* an adlayer of CH3C on Rh(100), 1.16 nm² cell: optB88-vdW//rev-vdW-DF2 (remark: the surface itself rearranges; a forced packing, past saturation) mean formation energy per adsorbate at 13.8 per nm², against CH4(g) and H2(g) 2.93 eV
* Ru-covered RuAl(110) surface with Al/Ru termination (atomic Ru adlayer), 1.01 nm² cell: rev-vdW-DF2 (remark: not checked against measurements; lies above a mixture of thinner and denser layers in rev-vdW-DF2) adsorbate formation energy averaged over the layer, 3.9 nm⁻², taking Ru(s) as the zero of energy for Ru 1.12 eV, adsorbate formation energy averaged over the layer, 9.9 nm⁻², taking Ru(s) as the zero of energy for Ru 0.78 eV, adsorbate formation energy averaged over the layer, 11.8 nm⁻², taking Ru(s) as the zero of energy for Ru 0.67 eV, adsorbate formation energy averaged over the layer, 13.8 nm⁻², taking Ru(s) as the zero of energy for Ru 0.60 eV
* adsorbed layer of Cl atoms on Al-terminated Ni2Al3(10-11), 1.21 nm² cell: rev-vdW-DF2 (remark: not checked against measurements; the surface itself rearranges) ΔEf per adsorbate at 11.6 nm^-2 vs. Cl2(g), mean -2.12 eV
* θ-CuAl2(101) (Al/Cu termination) with a NH adlayer, 1.41 nm² cell: RPBE//rev-vdW-DF2 (remark: not checked against measurements; lies above a mixture of thinner and denser layers in rev-vdW-DF2) mean formation energy per adsorbate at 2.1 per nm², against NH3(g) and H2(g) -0.28 eV
* an adlayer of PtCp on Pt(111), 1.69 nm² cell: rev-vdW-DF2 (remark: not checked against measurements) ΔEf per adsorbate at 0.6 nm^-2 vs. Pt(s), CH4(g), H2(g), mean 5.01 eV, ΔEf per adsorbate at 1.2 nm^-2 vs. Pt(s), CH4(g), H2(g), mean 5.13 eV, ΔEf per adsorbate at 2.4 nm^-2 vs. Pt(s), CH4(g), H2(g), mean 5.17 eV, ΔEf per adsorbate at 3.5 nm^-2 vs. Pt(s), CH4(g), H2(g), mean 5.38 eV, ΔEf per adsorbate at 4.1 nm^-2 vs. Pt(s), CH4(g), H2(g), mean 5.51 eV, ΔEf per adsorbate at 4.7 nm^-2 vs. Pt(s), CH4(g), H2(g), mean 5.65 eV
* C2H5 adlayer/Al-terminated D0₂₃-ZrAl3(110), 1.47 nm² cell: optB88-vdW//rev-vdW-DF2 (remark: not checked against measurements; the surface itself rearranges) mean formation energy per adsorbate at 8.2 per nm², against CH4(g) and H2(g) 1.33 eV
* H adlayer on the Ir(100) surface, 1.19 nm² cell: optB88-vdW//rev-vdW-DF2 ΔEf per adsorbate at 15.9 nm^-2 vs. H2(g), mean -0.58 eV, ΔEf per adsorbate at 21.0 nm^-2 vs. H2(g), mean -0.50 eV, ΔEf per adsorbate at 23.5 nm^-2 vs. H2(g), mean -0.45 eV
* adlayer of atomic Cu on Al/Cu-terminated η2-CuAl(001) (axes b < c < a), 1.23 nm² cell: rev-vdW-DF2 (remark: not checked against measurements; lies above a mixture of thinner and denser layers in rev-vdW-DF2) adsorbate formation energy averaged over the layer, 2.4 nm⁻², taking Cu(s) as the zero of energy for Cu 0.13 eV, adsorbate formation energy averaged over the layer, 4.1 nm⁻², taking Cu(s) as the zero of energy for Cu 0.09 eV, adsorbate formation energy averaged over the layer, 10.6 nm⁻², taking Cu(s) as the zero of energy for Cu 0.08 eV, adsorbate formation energy averaged over the layer, 12.2 nm⁻², taking Cu(s) as the zero of energy for Cu 0.09 eV, adsorbate formation energy averaged over the layer, 14.6 nm⁻², taking Cu(s) as the zero of energy for Cu 0.10 eV, adsorbate formation energy averaged over the layer, 16.2 nm⁻², taking Cu(s) as the zero of energy for Cu 0.11 eV